Compound & System & Functional & Remark & Result \\
\hline
bare W(110) slab & reaction HfCl4 → HfCl3* + Cl* at a full inhibitor layer of CF3COOH (bound by CF3COOH → C2OF3* + O* + ½ H2; 3.4 per nm²), 1.48 nm² supercell, gas pressure 10 Pa & transition-state theory on rev-vdW-DF2//r2SCAN+rVV10 & not checked against measurements; from a constrained structure, not a true saddle; the product can fall back, so it assumes a further step that takes 1 s; with estimated vibrations & log10 of the net rate per site in s⁻¹, ignoring competing reactions (150 °C) 1.1; log10 of the net rate per site in s⁻¹, ignoring competing reactions (250 °C) -1.8; log10 of the net rate per site in s⁻¹, ignoring competing reactions (350 °C) -3.7 \\
bare Ru(0001) slab & reaction C6H6N* + H2 → aniline + H* at a full inhibitor layer of aniline (bound by aniline → C6H6N* + ½ H2; 1.9 per nm²), 1.57 nm² supercell, gas pressure 10 Pa & transition-state theory on r2SCAN+rVV10 & this method missed its lab check on layers' densities and losses; the loss may only thin the layer & log10 of the net rate per site in s⁻¹, ignoring competing reactions (150 °C) -14.9; log10 of the net rate per site in s⁻¹, ignoring competing reactions (250 °C) -10.3; log10 of the net rate per site in s⁻¹, ignoring competing reactions (350 °C) -7.3; log10 of the net rate per site in s⁻¹, ignoring competing reactions (450 °C) -5.1 \\